- orthorhombic ScRh₂Ga₃ in No. 63: r2SCAN volume per atom 16.3 Å³ per atom
- orthorhombic Y₆PtAg₅ in No. 65: r2SCAN volume per atom 23.3 Å³ per atom